Simulation summary

crystal, symmetry, case, lab value, method, remark, energy of formation [eV]
Cu2InAlSe4, I-4, "neutral In vacancy, 32-atom cell, from the pure elements", -, LDA, doubtful: it includes the strain energy of another functional's geometry, 3.02
Ga4Al3Sb7, Cm, "neutral Sb vacancy (site 4 of 7), 42-atom cell, from the pure elements", -, LDA, doubtful, 3.06
face-centered cubic metallic rhodium, -, "neutral helium interstitial defect, pure-element reservoirs, 27-atom supercell", -, PBEsol, -, 5.19
paratellurite (tellurium(IV) oxide), -, "neutral fluorine interstitial defect, 24-atom supercell, Te-rich conditions", -, r2SCAN, -, -0.33
LaYAlGaO6, R3, "neutral Ga-on-La antisite, 40-atom cell, from the pure elements", -, revTPSS, doubtful: it includes the strain energy of another functional's geometry, 6.37
silicon(IV) oxide (SiO₂), No. 182, "neutral missing oxygen atom (site 2 of 2), 36-atom supercell, Si-rich conditions", -, PW91, doubtful: it includes the strain energy of another functional's geometry, 0.73
ZrSi2-type hafnium disilicide, -, "neutral missing silicon atom (next to 6 Hf and 2 Si), 30-atom supercell, Hf-rich conditions", -, WC, doubtful: it includes the strain energy of another functional's geometry, 0.05
antimony sulphoiodide (SbSI), No. 62, "neutral lithium interstitial defect, pure-element reservoirs, 24-atom supercell", -, PBE+D3(BJ), -, -0.71
germanium-I, -, "neutral single vacancy, pure-element reservoirs, 32-atom supercell", Ge (Fd-3m): vacancy formation energy 2.01 eV, RPBE, doubtful: it includes the strain energy of another functional's geometry, 2.38
tungstenite (tungsten(IV) sulfide), No. 194, "neutral missing sulfur atom, 24-atom supercell, S-rich conditions", -, PET-OMat-S+D3(BJ) (machine-learned potential), -, 3.57
TiTaAl₆, No. 65, "neutral antisite titanium on the tantalum sublattice, pure-element reservoirs, 32-atom supercell", -, r2SCAN, -, -0.25
CdBe4S3Se2, Cm, "neutral O interstitial, 30-atom cell, from the pure elements", -, MACE-MPA-0 (machine-learned potential), -, -1.25
ferroelectric orthorhombic hafnium dioxide, -, "neutral missing oxygen atom (3-fold site), 24-atom supercell, O-rich conditions", -, PBE, -, 6.29
NaAgTe, No. 129, "neutral missing sodium atom, pure-element reservoirs, 24-atom supercell", -, PBE, -, 1.71
TaW₂, No. 69, "neutral hydrogen interstitial defect, 36-atom supercell, W-rich conditions", -, PBEsol, doubtful: it includes the strain energy of another functional's geometry, -0.14
La2Y2Lu2O9, P3m1, "neutral Cu interstitial, 45-atom cell, from the pure elements", -, PBE, -, 4.08
La₂TiMoN₄, No. 187, "neutral carbon interstitial defect, pure-element reservoirs, 32-atom supercell", -, LDA, doubtful: it includes the strain energy of another functional's geometry, 2.99
ZrTi3Si8, C222, "neutral Si-on-Ti antisite (site 1 of 2), 24-atom cell, from the pure elements", -, PBEsol, -, 3.93
γ-HAlO₂, No. 36, "neutral missing hydrogen atom, +0.8% biaxial (010) strain, 32-atom supercell, elemental reference states", -, PBE+D3, doubtful: it includes the strain energy of another functional's geometry, 3.17
ordered InSe₀.₆₂₅S₀.₃₇₅, No. 6, "neutral antisite sulfur on the selenium sublattice (site 1 of 5), pure-element reservoirs, 32-atom supercell", -, r²SCAN+D3(BJ)-ATM, doubtful: it includes the strain energy of another functional's geometry, -0.19
cristobalite-type boron arsenate, No. 82, "neutral missing oxygen atom, pure-element reservoirs, 30-atom supercell", -, PBEsol, -, 2.30
GeSi5N8, R-3m, "neutral N vacancy (next to 4 Si), 28-atom cell, from the pure elements", -, PBE, doubtful: it includes the strain energy of another functional's geometry, 4.97
AuCu3-type LuGa₃, -, "neutral missing gallium atom, 32-atom supercell, Ga-rich conditions", -, MACE-MPA-0 (machine-learned potential), -, 1.05
MgCdSn2O6, R3, "neutral Cd-on-Mg antisite, 40-atom cell, from the pure elements", -, r2SCAN, doubtful, 3.59